Computed values

LaSi₂ (space group I4₁/amd), La_{Si} defect | RPBE + dilute-defect thermodynamics with r2SCAN vibrations (remark: not checked against measurements) | log10 ceq (per lattice site) at 400 °C, stoichiometric composition -37.9 | base-10 logarithm of the equilibrium number of defects per lattice site at 400 °C in off-stoichiometric material with 0.2 at.% excess lanthanum -27.9 | base-10 logarithm of the equilibrium number of defects per lattice site at 400 °C in off-stoichiometric material with 0.2 at.% excess silicon -42.6